Computed values

| Compound | Symmetry | Method | Result |
|---|---|---|---|
| Cu2RbSbBr6 | R-3 | r²SCAN+rVV10 | Sb 5p electron count per atom (filled states) 2.1; Br 4p electron count per atom (filled states) 5.5; centroid of the occupied Br 4p PDOS (E_VBM = 0) -3.17 eV |
| SnZnSi2O6 | C2/c | DFT (r2SCAN) | Si 3p electron count per atom (filled states) 0.9; centroid of the occupied Si 3p PDOS (E_VBM = 0) -6.00 eV; O 2p electron count per atom (filled states) 5.2; centroid of the occupied O 2p PDOS (E_VBM = 0) -4.24 eV |
| YAu2Sb | R3m | DFT (r2SCAN) | Y 4d electron count per atom (filled states) 2.1; normalized first moment of the occupied Y 4d projected density of states about E_F -2.95 eV; Au 5d electron count per atom (filled states) 9.7; normalized first moment of the occupied Au 5d projected density of states about E_F -4.70 eV; Sb 5s electron count per atom (filled states) 1.7; normalized first moment of the occupied Sb 5s projected density of states about E_F -9.63 eV |
| Ga2CuRh4Ni | P4/mmm | DFT (r2SCAN) | Ga 4s electron count per atom (filled states) 1.2; normalized first moment of the occupied Ga 4s projected density of states about E_F -7.23 eV; Ga 4p electron count per atom (filled states) 2.2; normalized first moment of the occupied Ga 4p projected density of states about E_F -3.91 eV |
| Pd4BaP2 | Cmmm | DFT (r2SCAN) | Ba 5p electron count per atom (filled states) 6.0; normalized first moment of the occupied Ba 5p projected density of states about E_F -13.73 eV; Pd 4d electron count per atom (filled states) 9.3; normalized first moment of the occupied Pd 4d projected density of states about E_F -3.23 eV; P 3p electron count per atom (filled states) 3.8; normalized first moment of the occupied P 3p projected density of states about E_F -3.89 eV |
| C15H10ClFO | P-1 | r²SCAN+rVV10 | Cl 3p electron count per atom (filled states) 5.1; centroid of the occupied Cl 3p PDOS (E_VBM = 0) -3.28 eV; F 2p electron count per atom (filled states) 5.3; centroid of the occupied F 2p PDOS (E_VBM = 0) -6.06 eV |
| HgCdS2 | P21/m | r²SCAN+rVV10 | Hg 5d electron count per atom (filled states) 9.9; centroid of the occupied Hg 5d PDOS (E_VBM = 0) -6.52 eV; Cd 4d electron count per atom (filled states) 10; centroid of the occupied Cd 4d PDOS (E_VBM = 0) -8.13 eV; S 3p electron count per atom (filled states) 5.1; centroid of the occupied S 3p PDOS (E_VBM = 0) -2.41 eV |
| BaHBr | P4/nmm | r²SCAN+rVV10 | Ba 5p electron count per atom (filled states) 6.0; centroid of the occupied Ba 5p PDOS (E_VBM = 0) -11.59 eV; H 1s electron count per atom (filled states) 1.7; centroid of the occupied H 1s PDOS (E_VBM = 0) -0.70 eV; Br 4p electron count per atom (filled states) 5.8; centroid of the occupied Br 4p PDOS (E_VBM = 0) -2.30 eV |
| ZrRhTe2 | P21/c | r²SCAN+rVV10 | Te 5p electron count per atom (filled states) 4.2; normalized first moment of the occupied Te 5p projected density of states about E_F -3.08 eV |
| Re2O4Cl5 | P1 | r²SCAN+rVV10 | Re 5d electron count per atom (filled states) 4.2; centroid of the occupied Re 5d PDOS (E_VBM = 0) -5.52 eV; O 2p electron count per atom (filled states) 4.5; centroid of the occupied O 2p PDOS (E_VBM = 0) -4.29 eV; Cl 3p electron count per atom (filled states) 5.3; centroid of the occupied Cl 3p PDOS (E_VBM = 0) -2.68 eV |
| OsCeSi3 | I4mm | DFT (r2SCAN) | Ce 5d electron count per atom (filled states) 2.4; normalized first moment of the occupied Ce 5d projected density of states about E_F -3.19 eV; Ce 4f electron count per atom (filled states) 1.1; normalized first moment of the occupied Ce 4f projected density of states about E_F -0.58 eV; Os 5d electron count per atom (filled states) 7.3; normalized first moment of the occupied Os 5d projected density of states about E_F -3.01 eV |
| ZnAu2Mg4 | R-3m | DFT (r2SCAN) | Au 5d electron count per atom (filled states) 9.8; normalized first moment of the occupied Au 5d projected density of states about E_F -5.29 eV; Zn 3d electron count per atom (filled states) 10; normalized first moment of the occupied Zn 3d projected density of states about E_F -7.81 eV |
| N3H13S2O8 | C2 | r²SCAN+rVV10 | N 2p electron count per atom (filled states) 4.2; centroid of the occupied N 2p PDOS (E_VBM = 0) -6.99 eV; H 1s electron count per atom (filled states) 0.4; centroid of the occupied H 1s PDOS (E_VBM = 0) -7.22 eV; S 3p electron count per atom (filled states) 1.3; centroid of the occupied S 3p PDOS (E_VBM = 0) -5.93 eV |
| AuAgCuMg | F-43m | DFT (r2SCAN) | Cu 3d electron count per atom (filled states) 9.8; normalized first moment of the occupied Cu 3d projected density of states about E_F -2.53 eV; Ag 4d electron count per atom (filled states) 9.9; normalized first moment of the occupied Ag 4d projected density of states about E_F -5.29 eV; Au 5d electron count per atom (filled states) 9.8; normalized first moment of the occupied Au 5d projected density of states about E_F -5.03 eV |
| RuOCl2 | Immm | r²SCAN+rVV10 | Ru 4d electron count per atom (filled states) 6.2; centroid of the occupied Ru 4d PDOS (E_VBM = 0) -3.27 eV; O 2p electron count per atom (filled states) 4.7; centroid of the occupied O 2p PDOS (E_VBM = 0) -4.53 eV; Cl 3p electron count per atom (filled states) 5.3; centroid of the occupied Cl 3p PDOS (E_VBM = 0) -3.58 eV |
| Zn2Fr6O5 | Cm | r²SCAN+rVV10 | Zn 3d electron count per atom (filled states) 9.9; centroid of the occupied Zn 3d PDOS (E_VBM = 0) -5.10 eV; O 2p electron count per atom (filled states) 5.4; centroid of the occupied O 2p PDOS (E_VBM = 0) -1.21 eV |
| Li4GeTcO6 | C2 | DFT (r2SCAN) | O 2p electron count per atom (filled states) 5.1; centroid of the occupied O 2p PDOS (E_VBM = 0) -3.68 eV |
| NaMg3H2P3O12 | C2/c | DFT (r2SCAN) | H 1s electron count per atom (filled states) 0.4; centroid of the occupied H 1s PDOS (E_VBM = 0) -7.50 eV; P 3p electron count per atom (filled states) 1.1; centroid of the occupied P 3p PDOS (E_VBM = 0) -4.98 eV; O 2p electron count per atom (filled states) 5.2; centroid of the occupied O 2p PDOS (E_VBM = 0) -2.71 eV |
| Cs2MnF6 | Fm-3m | r²SCAN+U | Cs 5p electron count per atom (filled states) 6.0; centroid of the occupied Cs 5p PDOS (E_VBM = 0) -4.23 eV; Mn 3d electron count per atom (filled states) 4.6; centroid of the occupied Mn 3d PDOS (E_VBM = 0) -3.08 eV; F 2p electron count per atom (filled states) 5.6; centroid of the occupied F 2p PDOS (E_VBM = 0) -1.61 eV |
| Hf3NbC2N2 | R-3m | DFT (r2SCAN) | Hf 5d electron count per atom (filled states) 2.5; normalized first moment of the occupied Hf 5d projected density of states about E_F -4.71 eV; Nb 4d electron count per atom (filled states) 3.8; normalized first moment of the occupied Nb 4d projected density of states about E_F -4.13 eV; C 2p electron count per atom (filled states) 3.3; normalized first moment of the occupied C 2p projected density of states about E_F -4.18 eV |
| CaIn2Si2O8 | P21/c | DFT (r2SCAN) | O 2p electron count per atom (filled states) 5.1; centroid of the occupied O 2p PDOS (E_VBM = 0) -2.09 eV |
| C6H8NO3P | P21 | r²SCAN+rVV10 | O 2p electron count per atom (filled states) 5.0; centroid of the occupied O 2p PDOS (E_VBM = 0) -2.87 eV; N 2p electron count per atom (filled states) 4.0; centroid of the occupied N 2p PDOS (E_VBM = 0) -6.77 eV |
| PtCu2Au | P4/mmm | DFT (r2SCAN) | Pt 5d electron count per atom (filled states) 9.2; normalized first moment of the occupied Pt 5d projected density of states about E_F -3.03 eV; Cu 3d electron count per atom (filled states) 9.8; normalized first moment of the occupied Cu 3d projected density of states about E_F -2.40 eV; Au 5d electron count per atom (filled states) 9.7; normalized first moment of the occupied Au 5d projected density of states about E_F -4.78 eV |
| CuFe2MnN | P4/mmm | DFT (r2SCAN) | Mn 3d electron count per atom (filled states) 5.6; normalized first moment of the occupied Mn 3d projected density of states about E_F -2.84 eV; Fe 3d electron count per atom (filled states) 6.6; normalized first moment of the occupied Fe 3d projected density of states about E_F -2.90 eV; Cu 3d electron count per atom (filled states) 9.7; normalized first moment of the occupied Cu 3d projected density of states about E_F -3.08 eV |
| Ga2Pd4Mg3 | P-3m1 | DFT (r2SCAN) | Pd 4d electron count per atom (filled states) 9.5; normalized first moment of the occupied Pd 4d projected density of states about E_F -3.45 eV; Ga 4s electron count per atom (filled states) 1.3; normalized first moment of the occupied Ga 4s projected density of states about E_F -6.92 eV; Ga 4p electron count per atom (filled states) 2.7; normalized first moment of the occupied Ga 4p projected density of states about E_F -3.42 eV |
| KNiAl2(PO4)3·2H2O | C2/c | r²SCAN+U | K 3p electron count per atom (filled states) 6.0; centroid of the occupied K 3p PDOS (E_VBM = 0) -11.31 eV; Ni 3d electron count per atom (filled states) 8.2; centroid of the occupied Ni 3d PDOS (E_VBM = 0) -2.00 eV; Al 3p electron count per atom (filled states) 0.7; centroid of the occupied Al 3p PDOS (E_VBM = 0) -5.39 eV |
| RbNaAgF6 | C2 | DFT (r2SCAN) | Rb 4p electron count per atom (filled states) 6.0; centroid of the occupied Rb 4p PDOS (E_VBM = 0) -7.53 eV; Ag 4d electron count per atom (filled states) 8.6; centroid of the occupied Ag 4d PDOS (E_VBM = 0) -4.90 eV; F 2p electron count per atom (filled states) 5.6; centroid of the occupied F 2p PDOS (E_VBM = 0) -2.41 eV |
| La3NbN4 | Pmn21 | DFT (r2SCAN) | La 5d electron count per atom (filled states) 1.6; normalized first moment of the occupied La 5d projected density of states about E_F -3.31 eV; La 4f electron count per atom (filled states) 0.2; normalized first moment of the occupied La 4f projected density of states about E_F -2.76 eV; Nb 4d electron count per atom (filled states) 3.0; normalized first moment of the occupied Nb 4d projected density of states about E_F -4.74 eV |
| HfZrAl | P63/mmc | DFT (r2SCAN) | Hf 5d electron count per atom (filled states) 3.1; normalized first moment of the occupied Hf 5d projected density of states about E_F -1.56 eV; Zr 4d electron count per atom (filled states) 3.1; normalized first moment of the occupied Zr 4d projected density of states about E_F -1.45 eV; Al 3p electron count per atom (filled states) 2.4; normalized first moment of the occupied Al 3p projected density of states about E_F -2.17 eV |
| Zn4Pd2Sc3 | C2/m | DFT (r2SCAN) | Sc 3d electron count per atom (filled states) 2.1; normalized first moment of the occupied Sc 3d projected density of states about E_F -1.80 eV; Pd 4d electron count per atom (filled states) 9.4; normalized first moment of the occupied Pd 4d projected density of states about E_F -3.38 eV; Zn 3d electron count per atom (filled states) 9.9; normalized first moment of the occupied Zn 3d projected density of states about E_F -7.38 eV |
| Sr2MgZn2 | Immm | DFT (r2SCAN) | Zn 3d electron count per atom (filled states) 10; normalized first moment of the occupied Zn 3d projected density of states about E_F -7.32 eV |
| In2Pt4ScY | P-6m2 | DFT (r2SCAN) | In 5s electron count per atom (filled states) 1.2; normalized first moment of the occupied In 5s projected density of states about E_F -6.31 eV; In 5p electron count per atom (filled states) 2.2; normalized first moment of the occupied In 5p projected density of states about E_F -3.54 eV |